DFT results

w-AlN, Be–Ge complex (BeAl–GeAl), charge -1, spin 1/2, about Cs symmetry, nucleus: Al with 4 N at 1.89 to 1.91 Å, 2.94 Å from the atom with the most spin, mean of 2 alike, the higher in isotropic coupling's size of 2 such; r2SCAN on HSE06 geometries (remark: this charge is never the stable one; the isotropic part lacks core polarization); isotropic hyperfine parameter a for ²⁷Al -10.9 MHz; ²⁷Al dipolar hyperfine coupling b (A_∥ = a_iso + 2b) 1.61 MHz